First-principles data

Within DFT (PBEsol), the CsRbPdSe2(010) surface (Imm2, No. 44) (film thickness 15.2 Å) is found to have a surface energy of 0.39 J/m2.
Within hybrid DFT (HSE06), the (10-10) surface of La2Pd4InAl (P-3m1) (11.7 Å film) (remark: doubtful: it includes the strain energy of another functional's geometry) is found to have a surface energy of 1.33 J/m2.
Within DFT (PBEsol), the (010) surface of Na3BrI2 (Immm) (9.4 Å film) is found to have a surface energy of 0.12 J/m2.
The (110) surface of AgCu5 (P4/mmm) (7.5 Å film) was studied in BEEF-vdW (remark: doubtful: it includes the strain energy of another functional's geometry), where its surface energy equals 1.16 J/m2.
the Ag2S3(100) surface (Fdd2, No. 43) (film thickness 12.0 Å) was studied in r2SCAN+D4, where its surface energy equals 0.59 J/m2.
Within DFT (PBEsol), the Al4PAsSb2(010) surface (Cm, No. 8) (film thickness 4.1 Å) is found to have a surface energy of 0.59 J/m2.
Within DFT (r2SCAN), the InSbTe4(010) surface (C2/m, No. 12) (film thickness 6.5 Å) (remark: doubtful: it includes the strain energy of another functional's geometry) is found to have a surface energy of 0.21 J/m2.
the Pb2Sn2SSe3(110) surface (P4mm, No. 99) (film thickness 6.0 Å) was studied in DFT (PBEsol), where its surface energy equals 0.16 J/m2.